K₃Rb₃H₄F₂ (C2) by PET-MAD-S 1.6 (machine-learned potential) => V/N 23 Å³/atom